Computed values

At the optB86b-vdW level, monoclinic TaNbSnTe6 (Cm) shows a density of states within about 0.4 eV of the Fermi level of 0.534 states/eV per atom.
According to DFT-PBEsol, a Sc atom occupying a Ta lattice site (site 3 of 3) in tetragonal Ta5W3 (P4/mmm) (1/20 substitution) has a substitution energy of 1.25 eV.
At the vdW-DF3-opt1 level, the (100) surface of monoclinic WTaAs3 (C2/m) (thickness t = 11.0 Å) shows a theoretical band gap of 0.00 eV.
At the SOGGA level, Nb2Cr3Fe (R-3m) shows a density of states within about 0.4 eV of the Fermi level of 1.220 states/eV per atom, a spin polarisation near the Fermi level of 10.23 % and a largest spin moment on one atom of 1.427 μB.
At the r²SCAN+D3(BJ) level, a Bi atom occupying a Sb lattice site in orthorhombic Mg2InSbN4 (Pmn2_1) (1/4 substitution) shows a substitution energy of 2.03 eV.
According to DFT-PBEsol, a Ge atom occupying a C lattice site (site 7 of 7) in rhombohedral TaSi6C7 (R3m) (dopant: Ge, 14.3%) has a density of states within about 0.4 eV of the Fermi level of 0.236 states/eV per atom.
According to DFT-HSE06, a Sb atom occupying an As lattice site in monoclinic Mg2Si2P3As (C2) (1/8 substitution) has a substitution energy of 0.93 eV.
According to DFT-HSE06, the (11-20) surface of rhombohedral CuGePSe (R3m) (thickness t = 17.3 Å) (remark: doubtful) has an electron affinity of 4.71 eV.
At the PET-OMat-S (machine-learned potential) level, tetragonal Fe5Co3Pd2 (P4/mmm) shows a volume of 12.4 Å³ per atom.
At the DFT-r2SCAN level, the (101) surface of tetragonal Ti4FeNi (P4/mmm) (thickness t = 11.3 Å) shows a theoretical band gap of 0.00 eV.
At the TM level, substitutional Sb in nickel (1/27 substitution) shows a density of states within about 0.4 eV of the Fermi level of 1.329 states/eV per atom, a spin polarisation near the Fermi level of -63.06 % and a largest spin moment on one atom of 0.678 μB.
At the r²SCAN+D3(BJ) level, a neutral O vacancy defect (site 3 of 3) in double perovskite NaLa2IrO6 (supercell size: 40 atoms, reference: pure elements) (remark: doubtful: it includes the strain energy of another functional's geometry) shows a formation energy of 4.08 eV.